LAK gives tetragonal ordered Sc$_{0.5}$In$_{0.5}$N [P4/mmm, no. 123] a computed band gap of 1.25 eV.